{"compound": "amorphous phase of In-Ga-Zn-O with 4:1:1 cation stoichiometry", "system": "O atom (bonded to 4 In and 1 Zn; 3.77 Å from the defect) at interstitial H (charge +1; as a hydroxyl; nearest metals In at 2.7 Å, Ga at 2.7 Å, In at 2.7 Å, In at 2.8 Å and In at 2.9 Å)", "method": "HSE06 on r²SCAN geometries", "remark": "such values missed their lab check; a learned potential made the glass", "quadrupole coupling C_Q of ¹⁷O [MHz]": 0.88}
{"compound": "gas-phase oxidative addition Ru(C2H5)Cp(CO) + HCl → RuH(C2H5)CpCl(CO)", "method": "transition-state theory with Eckart tunneling on r²SCAN-D4//ωB97X-D3(BJ)", "remark": "the same calculation in ωB97M-V missed its lab check on rates; may be far slower at low pressure", "log10 of the rate constant in cm³ molecule⁻¹ s⁻¹ (100 °C, high-pressure limit)": -16.4, "log10 of the rate constant in cm³ molecule⁻¹ s⁻¹ (200 °C, high-pressure limit)": -15.5, "log10 of the rate constant in cm³ molecule⁻¹ s⁻¹ (300 °C, high-pressure limit)": -14.9, "log10 of the rate constant in cm³ molecule⁻¹ s⁻¹ (400 °C, high-pressure limit)": -14.5}
{"compound": "reduced-density amorphous InGaZnO4 (ρ = 5.24 g cm⁻³)", "system": "In atom (bonded to 4 O; to 5 O without the defect; 2.10 Å from the defect) at an O vacancy holding one H (charge +1; as H on metal; the missing O was bonded to 1 In, 1 Ga and 1 Zn; nearest metals In at 2.1 Å, Zn at 2.4 Å, Ga at 3.3 Å, In at 3.5 Å and Zn at 3.7 Å)", "method": "LAK on r²SCAN geometries", "remark": "such values missed their lab check, which had only other elements; a learned potential made the glass; includes a lasting rearrangement of the glass", "quadrupole coupling C_Q of ¹¹⁵In [MHz]": -252}
{"compound": "zinc blende AlN with Mg on 25% of the cation sites and Ti on 25% of the cation sites", "system": "stress-free, one quasi-random Al24Mg12Ti12N48 cell", "method": "HSE06 on r²SCAN+rVV10 geometries", "remark": "not checked against measurements", "energy relative to the wurtzite phase [meV per formula unit]": 88.5}
{"compound": "amorphous HfO2 with 6.7 OH/nm²", "system": "reaction Hf(OtBu)4 → Hf(OtBu)3* + OtBu* (Hf(OtBu)4 = tetrakis(tert-butoxo)hafnium), 2.39 nm² periodic slab, gas held at 10 Pa", "method": "transition-state theory on HSE06-D3(BJ)//r²SCAN+rVV10", "remark": "r2SCAN+rVV10 missed its lab check on sticking probabilities; a higher saddle may lie on the way; an approximate top, which may be no true saddle; one patch of a glass that a learned potential made; the product can fall back, so it assumes a further step that takes 1 s; with estimated vibrations", "log10 of the net rate per site in s⁻¹, ignoring competing reactions (150 °C)": -3.7, "log10 of the net rate per site in s⁻¹, ignoring competing reactions (250 °C)": -3.0, "log10 of the net rate per site in s⁻¹, ignoring competing reactions (350 °C)": -4.4, "log10 of the net rate per site in s⁻¹, ignoring competing reactions (450 °C)": -6.8}
{"compound": "amorphous SiO2 with 4.1 OH per nm²", "system": "band of the bend of OH bonded to Si (mixed with the Si-O stretch of OH bonded to Si; motion of the slab's own bonds; the 2nd highest in wavenumber of 4 such; one mode per cell) at the reacting site before the step O-H* + Hf(NEtMe)4 → O-Hf(NEtMe)3* + HNEtMe, 1.5 nm² cell", "method": "rev-vdW-DF2", "remark": "such values missed their lab check in r2SCAN+rVV10; one small patch, and a learned potential made the glass", "harmonic wavenumber [cm-1]": 1039}
{"compound": "pair of neutral Tc and In atoms in vacuum", "system": "lowest electronic state found, interaction energy divided by the bare nuclear Coulomb repulsion", "method": "scalar-relativistic r²SCAN", "remark": "not checked against measurements", "screening function (0.35 Å apart)": 0.0962, "screening function (0.4 Å apart)": 0.0753, "screening function (0.45 Å apart)": 0.0606, "screening function (0.5 Å apart)": 0.0499, "screening function (0.6 Å apart)": 0.0343, "screening function (0.7 Å apart)": 0.0232}
{"compound": "CoAl", "space_group": "Pm-3m", "system": "suspended (110)-oriented film, 2.4 nm in thickness,, d = 12 ML, current parallel to [001], T = 300 K", "method": "DFT-PBEsol", "remark": "not checked against measurements", "ballistic conductance per width [G₀/nm]": 16.7, "ballistic conductance per cross-sectional area [×10¹⁵ S/m²]": 0.539, "ratio to the bulk's ballistic conductance per area": 1.11, "ratio to the bulk's conductivity (at the same constant relaxation time)": 0.863}